## CdZn2STe2 [C222], +2% biaxial strain in the (001) plane, other dimensions held
MACE-MPA-0 (machine-learned potential) results
energy relative to the unstrained cell: 6.261 meV/atom
mean in-plane stress, positive in tension: 1.900 GPa

## ZnGa₂Se₄ [Fd3̄m], [110] axis strained uniaxially by -3%
PBEsol results
energy relative to the unstrained cell: 4.954 meV/atom
uniaxial stress, positive in tension: -2.469 GPa